DFT results

* Cu3Ga (111) surface (space group Pm-3m): r²SCAN surface energy 1.2 J/m²
* orthorhombic Y2TiO5 (110) surface (space group Pnma): r²SCAN surface energy 1.1 J/m²